Simulation summary

ScZr<sub>2</sub>As<sub>2</sub> in P4/mbm | r²SCAN | volume 19.5 Å³ per atom
LaRhTe in F-43m | r²SCAN+rVV10 | volume 25.2 Å³ per atom